Calculated properties

revPBE predicts that the (100) ordered Hf0.5Zr0.5Si surface (space group P21/m, monoclinic) (10.6 Å thick) (remark: doubtful: it includes the strain energy of another functional's geometry) has an E_surf of 1.67 J/m².
LDA predicts that IGZO (InGaZnO4) (space group R3m, rhombohedral) has a theoretical largest E_g near the Fermi energy of 1.299 eV and a theoretical highest occupied to lowest unoccupied eigenvalue gap of 1.299 eV. Experimentally, InGaZnO4 (R-3m) has a band gap of 3.5 eV (single crystal).
HSE06@PBE gives ordered Y2Se0.5S0.5Te2 (space group Imm2, orthorhombic) a theoretical E_g of 1.38 eV.
r2SCAN gives Cu substituting for Pd in C15 Laves phase BaPd2 (space group Fd-3m) (1 in 16) an energy of substitution of 1.08 eV.
LDA predicts that the (010) Cd2ZnSeTe2 surface (space group Imm2, orthorhombic) (8.7 Å thick) has an E_vac − E_CBM of 4.25 eV.
r2SCAN predicts that a (001) slab of aurostibite (gold diantimonide) (10.2 Å thick) has a workfunction of 4.38 eV.
LDA gives the (100) HfWO4 surface (space group Cmmm, orthorhombic) (6.8 Å thick) a DOS within ~0.2 eV of E_F of 0.314 states/eV per atom.
RPBE predicts that B2 nickel monoaluminide (space group Pm-3m, cubic) (remark: doubtful: it includes the strain energy of another functional's geometry) has an E_form of -0.62 eV atom⁻¹. Measurements on NiAl (Pm-3m) find a formation enthalpy of -28.3 kcal/mol (CsCl type, 298 K).